Simulation summary

WC run on MnRhTe [F-43m] finished: formation energy per atom = -0.16 eV atom⁻¹
MACE-MPA-0 (machine-learned potential) run on HfTiSSe3 [Pm] (remark: doubtful: it includes the strain energy of another functional's geometry) finished: formation energy per atom = -1.27 eV atom⁻¹
r²SCAN run on MgSnZn2O4 [Pmm2] finished: formation energy per atom = -1.80 eV atom⁻¹
HSE06 run on B5NPSb3 [Cm] (remark: doubtful: it includes the strain energy of another functional's geometry) finished: formation energy per atom = 0.33 eV atom⁻¹
GGA-PBEsol run on double perovskite Ba2ZnMoO6 finished: formation energy per atom = -2.41 eV atom⁻¹
vdW-DF-cx run on Sc2Ta2BC2 [P1] (remark: doubtful: it includes the strain energy of another functional's geometry) finished: formation energy per atom = -0.58 eV atom⁻¹
GGA-PBEsol run on CaCo2Sn2 [I4/mmm] finished: formation energy per atom = -0.21 eV atom⁻¹
PET-OMAD-S (machine-learned potential) run on WSb2 [Pa-3] finished: formation energy per atom = 0.80 eV atom⁻¹